Simulation summary

HSE06 hybrid DFT predicts that substitutional Zn on the Bi site in BiCs₂LaSe₄ in P2/m, monoclinic (1 of 4 replaced) has a total magnetic moment per cell of 1 Bohr magnetons and a largest on-site spin moment of 0.277 Bohr magnetons. DFT (PBEsol) gives K3H2F in Immm an isotropic aggregate VS of 2.666 km/s and an elastic-constant Debye temperature TD of 320.4 K. PET-OMAD-S (machine-learned potential) gives Ti2Mo in I4/mmm a mean atomic volume of 15.9 Å³/atom. DFT-LDA predicts that 4H-ZnS in P63mc has a calculated max. energy gap near EF of 1.933 eV and a calculated energy separation between the highest filled and lowest empty states of 1.933 eV. Experiment gives it a band gap of 3.85 eV (4H). HSE06 hybrid DFT predicts that substitutional O on the N site (site 3 of 6) in AsIn₇N₆ in P1, triclinic (1 of 12 replaced) has a substitution energy of -2.28 eV. r2SCAN+D3(BJ) predicts that Ca₂MgS₃ (010) in Immm, orthorhombic (13.8 Å thick film) has an E_vac − E_VBM of 5.18 eV. TPSS gives ordered Pt₂AgSe₁.₅S₁.₅ in P3m1, trigonal (remark: doubtful: the gap is so narrow that the bands may be inverted) an effective mass of electrons of 0.16 m_0. r2SCAN meta-GGA gives MnZn₁₂ in Im3̄, cubic a mean atomic volume of 14.9 Å³/atom. HSE06 hybrid DFT predicts that IrTa (101) in I4₁/amd, tetragonal (10.6 Å thick film) has a mean density of states in a window of roughly ±0.2 eV centred on EF of 0.504 states/eV per atom. HSE06 hybrid DFT gives AgAuScY (110) in P4mm, tetragonal (4.9 Å thick film) a mean density of states in a window of roughly ±0.2 eV centred on EF of 0.573 states/eV per atom. r2SCAN+rVV10 predicts that a nanosheet of AlInS₃ in Cmc2₁, orthorhombic (3-layer stack) has a calculated Eg of 2.58 eV. optB88-vdW gives the (110) surface of NaCaP in F-43m (4.7 Å film) an electron affinity (EA) of 2.67 eV. r2SCAN meta-GGA predicts that ordered Cd₀.₂₅Hg₀.₇₅S₀.₂₅Se₀.₇₅ in Amm2, orthorhombic has an elastic-constant Debye temperature TD of 153.4 K. r2SCAN meta-GGA predicts that CoMo₂Ni in I4/mmm, tetragonal has a formation energy from the elements of 0.07 eV atom⁻¹. r2SCAN meta-GGA predicts that Mo₆Nb₃W (010) in P2₁/m, monoclinic (4.5 Å thick film) has a mean density of states in a window of roughly ±0.2 eV centred on EF of 1.248 states/eV per atom. MS-PBEl predicts that AlRu₄Ta₃ (110) in P4/mmm, tetragonal (10.8 Å thick film) has a mean density of states in a window of roughly ±0.2 eV centred on EF of 0.649 states/eV per atom. DFT (PBEsol) gives neutral C on the N site in CN₂Ta₆ in P3̄m1, trigonal (36-atom supercell, referenced to the pure elements) an E_form of 0.66 eV. DFT-LDA predicts that a neutral Ag-on-Cr antisite in AgCrTiS4 in I212121 (28-atom cell) (remark: doubtful: the moment doesn't fit the electron count, so bands are partly filled on this k-mesh) has a total magnetic moment per cell of 8.36 Bohr magnetons and a largest on-site spin moment of 3.012 Bohr magnetons. BEEF-vdW predicts that neutral In on the Ag site (site 4 of 5) in Ag₁₂Au₃In in P4/mmm, tetragonal (calculated in a cell of 32 atoms) has a mean density of states in a window of roughly ±0.4 eV centred on EF of 0.272 states/eV per atom. HSE06 hybrid DFT predicts that the (010) surface of Ni2AlP in P21/c (13.6 Å film) has a calculated Eg of 0.00 eV. r2SCAN+D3(BJ) gives substitutional P on the Se site (site 1 of 5) in S₅Se₅Ta₂W₃ in Cm, monoclinic (1 of 15 replaced) a substitution energy of 1.32 eV. r2SCAN meta-GGA predicts that PtSi₂V₂ (100) in P4/mbm, tetragonal (6.2 Å thick film) has a mean distance to the closest neighbouring atom of 2.345 angstrom, a vertical distance between the film's topmost and bottommost nuclei of 5.327 angstrom and a shortest nearest-neighbor distance of 2.333 angstrom. r2SCAN meta-GGA gives Ag substituting for Mg in half-Heusler MgNiSb in F-43m (1 in 8) a cell length a of 6.034 angstrom, an avg. dopant–NN distance (4 neighbors) of 2.627 angstrom and a lattice volume change on a per-atom basis of 0.052 %. HSE12s predicts that CoCu₄Pt (101̄0) in P3̄m1, trigonal (6.7 Å thick film) (remark: doubtful: it includes the strain energy of another functional's geometry) has a surface energy per unit area of 1.53 J m⁻². DFT (PBEsol) predicts that AlIrNiY₂ in Imm2, orthorhombic has a formation energy from the elements of -0.72 eV atom⁻¹. HSE06 hybrid DFT gives a neutral missing Rb atom (4-fold site) in NiO₂Rb₃ in P4₁2₁2, tetragonal (calculated in a cell of 24 atoms) a calculated energy separation between the highest filled and lowest empty states of 0.536 eV, a total magnetic moment per cell of 5 Bohr magnetons and a largest on-site spin moment of 1.449 Bohr magnetons. MACE-MPA-0 (machine-learned potential) predicts that Br₅NiRb₂ in I4mm, tetragonal (remark: without LO-TO splitting) has a highest-frequency Γ mode without LO–TO splitting of 269 cm⁻¹. r2SCAN+rVV10 gives FeN₂ (010) in Pnnm, orthorhombic (9.1 Å thick film) a surface energy per unit area of 1.52 J m⁻². r2SCAN+rVV10 predicts that the neutral H interstitial in Ba₂BrF₂I in P4mm, tetragonal (calculated in a cell of 24 atoms) has a total magnetic moment per cell of 1 Bohr magnetons and a largest on-site spin moment of 0.662 Bohr magnetons. TASK gives Pt substituting for Ag in Ag2CO3 in P21/m (1 in 12) a calculated max. energy gap near EF of 0.969 eV and a calculated energy separation between the highest filled and lowest empty states of 0.485 eV. Experimentally, undoped Ag2CO3 (monoclinic, P21/m) has a band gap of 2.5 eV. r2SCAN+D3(BJ)-ATM+SOC predicts that substitutional Hg on the In site (site 1 of 2) in CuIn₃Pd₁₂ in P4/mmm, tetragonal (1 of 6 replaced) has a mean density of states in a window of roughly ±0.4 eV centred on EF of 0.766 states/eV per atom. DFT-LDA predicts that the (110) surface of In2SbSe in P4/mmm (5.9 Å film) (remark: doubtful) has an electron work function of 4.98 eV.